| Formula | Symmetry | System | Theory | Remark | E_f [eV per atom] |
|---|---|---|---|---|---|
| VPt8 | I4/mmm | - | WC | doubtful: it includes the strain energy of another functional's geometry | -0.3 |
| PoCl2 | P4/mmm | started as P4/mmm | r²SCAN | - | -0.3 |
| NbPtSi | Imma | - | GGA-PBEsol | - | -0.7 |
| cubic HfAuAg4 | F-43m | - | PET-MAD-S 1.6 (machine-learned potential) | - | 0.1 |
| GaAl2As3 | P3m1 | - | r²SCAN | - | -0.6 |
| double perovskite Ba2LuRuO6 | - | started as Fm-3m | HSE | - | -2.6 |
| orthorhombic Zn2OCl2 | Fddd | - | r²SCAN | - | -1.4 |
| tetragonal YTiVIr2 | I-4m2 | - | r²SCAN | - | -0.8 |